{"formula": "Pb2HfTiO6", "sg": "#99", "xc": "SevenNet-0 (machine-learned potential)", "lowest ω_opt(Γ) (< 0 if imaginary) [cm⁻¹]": 35.83}
{"formula": "cubic antiperovskite Ca3SnO", "xc": "PBEsol", "lowest ω_opt(Γ) (< 0 if imaginary) [cm⁻¹]": 116.8}